{"compound": "Pb₂ZrNbO₆", "space_group": "No. 123", "method": "SevenNet-l3i5 (machine-learned potential)", "remark": "without LO-TO splitting", "highest zone-center phonon frequency [cm⁻¹]": 619}
{"compound": "SiSn", "space_group": "No. 51", "system": "(001)-plane biaxial strain: -0.75%", "method": "PBE", "remark": "without LO-TO splitting", "highest zone-center phonon frequency [cm⁻¹]": 393}
{"compound": "Ba7CaZr8O24", "space_group": "Pm-3m", "method": "MACE-MPA-0 (machine-learned potential)", "remark": "without LO-TO splitting", "highest zone-center phonon frequency [cm⁻¹]": 764}
{"compound": "niobium dioxide", "space_group": "No. 141", "method": "SevenNet-0 (machine-learned potential)", "remark": "without LO-TO splitting", "highest zone-center phonon frequency [cm⁻¹]": 391}
{"compound": "Cd₄SeS₃", "space_group": "No. 215", "method": "PBEsol", "remark": "without LO-TO splitting", "highest zone-center phonon frequency [cm⁻¹]": 277}
{"compound": "indium(III) telluride", "system": "atomically thin sheet", "method": "LDA", "remark": "without LO-TO splitting", "highest zone-center phonon frequency [cm⁻¹]": 150}
{"compound": "BaYSiH", "space_group": "No. 187", "method": "PBEsol", "remark": "without LO-TO splitting", "highest zone-center phonon frequency [cm⁻¹]": 792}
{"compound": "NiAs-type nickel bismuthide", "system": "+1% [0001] uniaxial strain", "method": "PET-OMAD-S (machine-learned potential)", "remark": "without LO-TO splitting", "highest zone-center phonon frequency [cm⁻¹]": 201}
{"compound": "B2 CoGa", "system": "at the lattice parameters of CoAl", "method": "PET-OMat-S (machine-learned potential)", "remark": "without LO-TO splitting", "highest zone-center phonon frequency [cm⁻¹]": 244}
{"compound": "Mg4S2SeTe", "space_group": "P3m1", "method": "PET-OMat-S (machine-learned potential)", "remark": "without LO-TO splitting", "highest zone-center phonon frequency [cm⁻¹]": 372}
{"compound": "SiGe₉", "space_group": "No. 160", "method": "SevenNet-0 (machine-learned potential)", "remark": "without LO-TO splitting", "highest zone-center phonon frequency [cm⁻¹]": 315}
{"compound": "CV₂", "space_group": "No. 164", "system": "(0001)-plane biaxial strain: +0.75%", "method": "r2SCAN", "remark": "without LO-TO splitting", "highest zone-center phonon frequency [cm⁻¹]": 673}